DFT results

At the HSE06 level, SnCdCu$_2$Se$_3$S (Cm) shows a calculated band gap of 0.76 eV.
According to r2SCAN, ZrSi2 (Cmcm) (elements: metals) has an energy of the cheapest swap of two unlike atoms of 3.82 eV.
At the r2SCAN level, the (001) surface of TmHfN2 (I41/amd) shows a surface energy of 1.56 J/m2.
According to r²SCAN+rVV10, ordered In$_{0.5}$Ga$_{0.5}$F$_3$ (R$\bar{3}$) has a hole mass in the lightest direction of 5.82 mₑ, a hole mass in the heaviest direction of 6.44 mₑ, a distance from the holes' edge to the other spin's of 0.00 eV and a holes' distance to the next band at their edge of 0.14 eV.